GGA-PBEsol gives the band of the Ge-H stretch of GeH bonded to three Ge (2 modes per cell) at the reacting site after the step PH3(g) → PH2* + H* (at two bonded surface atoms (bare Ge and bare Ge)) on Ge(110) surface with all other sites capped by H (supercell cross-section 1.4 nm²) (remark: not checked against measurements; the product may have lower forms) an infrared intensity per cell for polarization perpendicular to the surface of 20 km/mol.

HSE predicts that an O vacancy holding one H (charge 0; as H on metal; the missing O was bonded to 2 In and 1 Zn; nearest metals In at 1.9 Å, In at 2.2 Å, Zn at 2.4 Å, Ga at 3.4 Å and Ga at 3.6 Å) in amorphous InGaZnO₄ (remark: not checked against measurements; a learned potential made the glass; it may ionize in a larger cell) has an energy of charge state q minus the mean energy of states q−1 and q+1 (q is never stable when positive) of 0.28 eV.